1. clean MgO(100), surface Mg atom (bonded to 5 O, and to N of the adsorbate; level with the adsorbate-free surface's top heavy atom) beside intact adsorbed trisilylamine, at a coverage of 0.71/nm²: r²SCAN ΔSCF on r²SCAN+rVV10 geometries (remark: its lab check passed, but had no case like this; its calibration, in a metal, may not carry over; at best metastable, as a reacted form is lower) binding energy Eb of the magnesium 2p3/2 level with respect to the vacuum level of the surface without adsorbates (calibrated to one measured line) 53.76 eV